Calculated properties

compound	symmetry	case	method	remark	result
m-hafnium oxide	-	Mg_Hf-C_O complex, charge +2, on the O site with 3 Hf at 2.04 to 2.14 Å, atom: Mg with 6 O at 1.96 to 2.44 Å and 1 C at 2.34 Å, part of the defect	r²SCAN ΔSCF	such values missed their lab check, which had only other elements; the frozen core may make Mg's shifts 10 to 20% too large	Mg 2p XPS chemical shift vs. Mg on the Hf site (q = -2) 1.15 eV; initial-state contribution to the Mg 2p core-level shift relative to substitutional Mg on the Hf site in charge state -2 1.26 eV; Mg 2p XPS shift due to final-state effects (referenced to magnesium substituting for hafnium in the -2 charge state) -0.11 eV
magnesium oxide	-	V_O-F_O complex, charge +1, atom: Mg with 4 O at 2.02 to 2.09 Å and 1 F at 2.25 Å, 2.1 Å from the defect	HSE06 ΔSCF on r²SCAN geometries	such values missed their lab check, which had only other elements; the frozen core may make Mg's shifts 10 to 20% too large	ΔBE(Mg 2p) vs. defect-free bulk 0.30 eV
wurtzite GaN	P63mc	Mg on Ga's site next to a vacancy of N, charge 0, atom: Mg with 3 N at 2.00 Å, part of the defect	r²SCAN ΔSCF	such values missed their lab check, which had only other elements; the frozen core may make Mg's shifts 10 to 20% too large	Mg 2p XPS chemical shift vs. Mg on the Ga site (q = -1) 1.09 eV; initial-state contribution to the Mg 2p core-level shift relative to substitutional Mg on the Ga site in charge state -1 1.22 eV; Mg 2p XPS shift due to final-state effects (referenced to magnesium substituting for gallium in the -1 charge state) -0.13 eV
IGZO	No. 10	O_i-Mg_Zn complex, Ga and Zn ordered in rows, charge -2, atom: Mg with 6 O at 2.00 to 2.22 Å, part of the defect	PBEsol ΔSCF on r²SCAN geometries	such values missed their lab check, which had only other elements; the frozen core may make Mg's shifts 10 to 20% too large	Mg 2p XPS chemical shift vs. Mg on the Zn site (q = 0) -0.81 eV
bixbyite In2O3	Ia-3	Mg on In's site next to a vacancy of O, charge +1, on the In site with 6 O at 2.13 to 2.23 Å, atom: Mg with 5 O at 2.01 to 2.13 Å, part of the defect	PBEsol ΔSCF on r²SCAN geometries	such values missed their lab check, which had only other elements; the frozen core may make Mg's shifts 10 to 20% too large	Mg 2p XPS chemical shift vs. Mg on the In site (q = -1) 0.76 eV
zinc oxide	-	Mg_Zn-In_Zn complex, charge +1, atom: Mg with 4 O at 1.94 to 1.99 Å, part of the defect	r²SCAN ΔSCF	such values missed their lab check, which had only other elements; the frozen core may make Mg's shifts 10 to 20% too large	Mg 2p XPS chemical shift vs. Mg on the Zn site (q = 0) 0.50 eV; initial-state contribution to the Mg 2p core-level shift relative to substitutional Mg on the Zn site in charge state 0 0.51 eV; Mg 2p XPS shift due to final-state effects (referenced to magnesium substituting for zinc in the 0 charge state) -0.01 eV
beta-silicon nitride	No. 176	O_N-Mg_Si complex, charge -1, on the N site with 3 Si at 1.73 Å, atom: Mg with 3 N at 1.93 Å and 1 O at 1.98 Å, part of the defect	r²SCAN ΔSCF	such values missed their lab check, which had only other elements; the frozen core may make Mg's shifts 10 to 20% too large	Mg 2p XPS chemical shift vs. Mg on the Si site (q = -2) 1.26 eV; initial-state contribution to the Mg 2p core-level shift relative to substitutional Mg on the Si site in charge state -2 1.17 eV; Mg 2p XPS shift due to final-state effects (referenced to magnesium substituting for silicon in the -2 charge state) 0.09 eV
ordered Hf0.5Zr0.5O2	No. 7	N_O-Mg_Hf complex, polar orthorhombic phase, Hf and Zr in alternate (001) planes, charge +3, on the O site with 2 Hf at 2.04 to 2.13 Å and 1 Zr at 2.17 Å, atom: Mg with 6 O at 1.90 to 2.24 Å and 1 N at 2.44 Å, part of the defect	HSE06 ΔSCF on r²SCAN geometries	such values missed their lab check, which had only other elements; the frozen core may make Mg's shifts 10 to 20% too large	Mg 2p XPS chemical shift vs. Mg on the Hf site (q = -2) 0.68 eV
α-quartz silica	No. 154	Mg_Si-C_Si complex, charge -2, atom: Mg with 4 O at 1.89 to 1.93 Å, part of the defect	HSE06 ΔSCF on r²SCAN geometries	such values missed their lab check, which had only other elements; the frozen core may make Mg's shifts 10 to 20% too large	Mg 2p XPS chemical shift vs. Mg on the Si site (q = -2) 0.51 eV
alpha-alumina	No. 167	V_O-Mg_Al complex, charge -1, atom: Mg with 5 O at 1.96 to 2.19 Å, part of the defect	r²SCAN ΔSCF	such values missed their lab check, which had only other elements; the frozen core may make Mg's shifts 10 to 20% too large	Mg 2p XPS chemical shift vs. Mg on the Al site (q = -1) -0.07 eV; initial-state contribution to the Mg 2p core-level shift relative to substitutional Mg on the Al site in charge state -1 0.28 eV; Mg 2p XPS shift due to final-state effects (referenced to magnesium substituting for aluminum in the -1 charge state) -0.35 eV
aluminum nitride	-	H_i-Mg_Al complex, charge 0, atom: Mg with 4 N at 2.01 to 2.13 Å, part of the defect	PBEsol ΔSCF on r²SCAN geometries	such values missed their lab check, which had only other elements; the frozen core may make Mg's shifts 10 to 20% too large	Mg 2p XPS chemical shift vs. Mg on the Al site (q = -1) 1.23 eV
baddeleyite (zirconia)	-	H_i-Mg_Zr complex, charge -1, atom: Mg with 7 O at 2.07 to 2.54 Å and 1 H at 2.11 Å, part of the defect	PBEsol ΔSCF on r²SCAN geometries	such values missed their lab check, which had only other elements; the frozen core may make Mg's shifts 10 to 20% too large	Mg 2p XPS chemical shift vs. Mg on the Zr site (q = -2) 0.27 eV